DFT results

compound  space group  system  method  remark  result
Nb2CSe2  P-3m1  sheet, 1 layer  HSE06+D3(BJ)  doubtful  vacuum work function 5.20 eV
TiS$_3$ (titanium trisulphide)  Cmcm  freestanding sheet, 3 layers  rVV10  doubtful: the gap is so narrow that the bands may be inverted  electron effective mass m* 0.66 m₀
CmCl$_3$  P6$_3$/m  (10$\bar{1}$0) surface plane, 12.7 Å film  BEEF-vdW  doubtful: it includes the strain energy of another functional's geometry  surface energy 0.14 J/m^2
Sr₂TiAlO₆  Fm3̄m  neutral titanium-site vacancy, 40 atoms per supercell  DFT-HSE06  -  density of states N(E) averaged over approximately E$_F$ ± 0.4 eV 0.559 states/eV per atom
LiTlSSe  I2$_1$2$_1$2$_1$  -  MACE-MPA-0 (machine-learned potential)  -  modulus of rigidity (Hill average) 12.94 GPa; Hill-averaged Young's modulus 33.51 GPa; isotropic Poisson ratio (VRH) 0.295
Hf4TaNbSe6Te6  P1  -  HISS  -  density of states N(E) averaged over approximately E$_F$ ± 0.4 eV 0.300 states/eV per atom
Nb4Co3IrPb4  P-43m  -  DFT-PBEsol  -  ΔE$_f$ -0.03 eV atom⁻¹
KOsOCl4  -  Cs substituting for K in a sheet, 1 in 4  DFT-r2SCAN  -  lattice parameter along the a axis 3.694 Å; b-axis lattice constant 7.525 Å; distance between the outermost atomic planes 3.378 Å; doped-site bond distance d$_{avg}$, averaged over the 8 nearest neighbours 3.345 Å; relative change in area per atom 3.434 %
Hf$_3$Zr$_3$NiBi$_2$  P31m  neutral Hf vacancy defect, 27-atom cell  SCAN  -  density of states N(E) averaged over approximately E$_F$ ± 0.4 eV 0.775 states/eV per atom
LaAu$_4$AgGa$_2$  R$\bar{3}$m  (11$\bar{2}$0) surface plane, 4.4 Å film  r2SCAN+D4  -  surface energy 1.01 J/m^2
RaWF6  R-3m  (11-20) surface, 7.6 Å film  DFT-HSE06  -  VBM depth below vacuum 4.75 eV
SrNiCu$_2$Ga$_4$  R$\bar{3}$m  (10$\bar{1}$0) surface plane, 5.9 Å film  DFT-HSE06  doubtful: it includes the strain energy of another functional's geometry  surface energy 1.08 J/m^2
ScRh$_2$NiB  P4/mmm  neutral Rh vacancy defect, 30-atom cell  DFT-r2SCAN  -  density of states N(E) averaged over approximately E$_F$ ± 0.4 eV 0.241 states/eV per atom
Ti3Se4  P63/m  Nb substituting for Ti, 1 in 12  PET-OMat-S (machine-learned potential)  -  substitutional energy 0.90 eV
Ta$_2$Nb$_2$MoSe$_{10}$  R3m  neutral Ta vacancy defect (site 2 of 2), 45-atom cell  HISS  -  density of states N(E) averaged over approximately E$_F$ ± 0.4 eV 0.449 states/eV per atom
BaPdCuSi  R3m  (11$\bar{2}$0) surface plane, 6.3 Å film  DFT-r2SCAN  -  density of states N(E) averaged over approximately E$_F$ ± 0.2 eV 0.516 states/eV per atom